crystal & symmetry & functional & result \\
\hline
MoV$_{2}$ & Fd$\bar{3}$m, no. 227 & MACE-MPA-0 (machine-learned potential) & bulk modulus 211 GPa \\
ILiSe$_{3}$ & P6$_{3}$, no. 173 & GGA-PBEsol & lowest optical phonon at the zone centre (negative if imaginary) 19.98 cm⁻¹ \\